Computed values

Within HSE06, V₂Ag₅Au₃ (Amm2, No. 38) (remark: doubtful: the cell and its end members may not have kept one structure) is found to have a ΔH_mix relative to VAu₄ (I4/mmm) and VAg₄ (I4/mmm) of -203.8 meV atom⁻¹.